First-principles data

1. Cl-substituted 2H-WS₂ (P63/mmc, 2.08% of S replaced, N_Cl = 7.7×10²⁰ cm⁻³), 3D bulk layered phase, charge-neutral ordered dopants, undoped r2SCAN+rVV10 cell, 3m dopant site, no spin-orbit: LAK on r²SCAN+rVV10 geometries (remark: not checked against measurements; another form is close in energy, and other methods may prefer it; its carriers are neither clearly free nor bound) total moment μ_tot per dopant 0.77 μB, magnetisation projected onto the Cl atom 0.03 μB, local magnetic moment on the neighbors of Cl 0.57 μB
2. TiSi₂ [Cmcm], one N atom captured by the Si monovacancy, lowest-energy Si site, N coordinated by 3 Si and 2 Ti, vacancy formation energy included, N referenced to N₂ gas and Si to the pure element: r²SCAN+rVV10 on rescaled r²SCAN geometries (remark: not checked against measurements) E_sol (no ZPE) 1.23 eV, ΔE_sol (with r2SCAN ZPE correction) 1.26 eV
3. vacant O site with 2 N occupying 2 adjacent O sites, near the amorphous ZrO₂/amorphous Al₂O₃ interface, 0.1 Å from interface 1 on the amorphous Al₂O₃ side: hybrid DFT (HSE06) (remark: one site in one model; involves a charge at which two N have bonded as N2 or its anion) net spin moment of the cell at charge +2 0.00 μB
4. O vacancy with added NH near the interface of SiO2 on the polar faces of 4H-SiC (model 3), 0.8 Å from interface 1 on the amorphous SiO₂ side, Si-face (0001) 4H-SiC/SiO₂ interface: TASK (remark: one site in one model; shallow levels aren't counted) charge state of lowest formation energy for EF from Ev to Ec of 4H-SiC 0.00 e
5. amorphous indium gallium zinc oxide with an atomic ratio of In:Ga:Zn = 1:3:6, Zn atom (bonded to 4 O; 3.41 Å from the defect) at an O vacancy with one H 2.9 Å away (charge -1; as H on metal; the missing O was bonded to 1 Ga and 2 Zn; the metals nearest to the vacant site are Ga at 1.5 Å, Zn at 1.7 Å, Zn at 1.8 Å, Zn at 2.7 Å and Ga at 3.3 Å): DFT (r2SCAN) (remark: such values missed their lab check; a learned potential made the glass; metals trap two of the electrons, and in HSE06 such forms are almost never as stable as charge +1) ⁶⁷Zn NMR quadrupolar coupling parameter C_Q -22.7 MHz, EFG asymmetry parameter η 0.71
6. AuAl₂ [Fm3̄m], Pd_Au, chemical-potential range limited by precipitation of the pure elements or by vacancies forming spontaneously, without other compounds as competing phases: DFT (r2SCAN) (remark: not checked against measurements) defect formation energy of dissolved Pd, Au-rich chemical potentials, bulk Pd reference -0.52 eV, defect formation energy of dissolved Pd, Al-rich chemical potentials, bulk Pd reference -1.97 eV
7. otherwise clean GaAs(001) with the β2(2×4) reconstruction, reaction SH* → S* + H* (decomposition of an adsorbed fragment; the group's H moves to a surface As atom that is three or more bonds from its site, and its S atom bonds to a surface Ga atom that is two bonds from its site) at a threefold atom at the trench's edge and the dimer atom that it bears (Ga-SH and As-H), lateral cell area of 2.55 nm²: transition-state theory on HSE06-D3(BJ)//r²SCAN+rVV10 (remark: r2SCAN+rVV10 missed its lab check on barriers) log10(k/s⁻¹) at 400 °C 5.0, log10(k/s⁻¹) at 550 °C 6.2, log10(k/s⁻¹) at 700 °C 7.0
8. HfSiO4 [I41/amd], P on Si's site next to Ti on Hf's site, in its lowest form at each charge: DD-r²SCAN (remark: not checked against measurements) (1+/0) charge transition level above the VBM 3.91 eV, dε(+1/0)/dP, referenced to the VBM 32 meV/GPa, shift per unit pressure of the (+1/0) trap depth measured from the conduction band edge, EC − ET -8 meV/GPa
9. wurtzite BeO, Cᵢ: hybrid DFT (HSE06) (remark: a lower state may be missing; this method missed its lab check on levels) ZPL for capture of a valence-band hole (initial charge state -1) 5.54 eV, Franck–Condon shift for hole capture at charge -1 1.74 eV, mean phonon energy ħω for hole capture at q = -1 111 meV, lower-bound estimate of the Huang–Rhys parameter S for hole trapping in charge state -1 15.8, classical barrier for nonradiative hole capture in charge state -1 2.06 eV, emission maximum assuming radiative hole capture by a center of charge -1 3.79 eV
10. alpha-cristobalite SiO₂ (101) surface carrying 4.9 × 10¹⁴ single silanols/cm², band of the O-H stretch of weakly hydrogen-bonded OH bonded to Si (the higher in wavenumber of 2 such; 3 modes per cell) at the reacting site before the step O-H* + Si(nPr)(OMe)3 → O-Si(nPr)(OMe)2* + MeOH, A_cell = 1.6 nm²: r²SCAN+rVV10 (remark: such values missed their lab check in r2SCAN+rVV10) intensity-weighted band centre (harmonic) 3773 cm^-1, harmonic wavenumber after deuteration (H → D) 2747 cm^-1
11. amorphous oxide of In and Zn in the atomic ratio 2:1, O atom (bonded to 2 In and 1 Zn; to 4 In without the defect; 3.06 Å from the defect) at an O vacancy holding two H (charge 0; as two H on metals; the missing O was bonded to 4 In; nearest metals In at 1.7 Å, In at 2.4 Å, In at 2.4 Å, In at 2.8 Å and Zn at 3.7 Å): LAK on r²SCAN geometries (remark: such values missed their lab check; a learned potential made the glass; includes a lasting rearrangement of the glass) C_Q(¹⁷O) 3.14 MHz
12. niobium incorporated at one Si lattice site 3.1 Å beneath the PtSi(011) surface (Si-terminated), off-site relaxation of Nb, indices for a cell with b < a < c: rev-vdW-DF2 (remark: this method missed its lab check on pure metals) substitutional energy of Nb at the Si site (μ_Nb and μ_Si from the pure solids) 1.49 eV, energy change on moving the impurity to this site from an equivalent site 5.1 Å below the surface -0.39 eV